DFT results

Task: estimate the HSE06 result for Rb3InH6 [Cmc21, #36].
Answer: calculated smallest direct gap 3.85 eV and calculated band gap including spin-orbit coupling 3.78 eV

Q: What does GW (G0W0 from r²SCAN) give for SrBi4S7 [Cm]?
A: The calculated smallest direct gap is 1.83 eV, the spectral weight of the quasiparticle peak at the VBM is 0.76, the QP renormalization factor Z_CBM is 0.79, the calculated band gap including spin-orbit coupling is 1.15 eV and the calculated spin-orbit-corrected direct band-gap energy is 1.31 eV.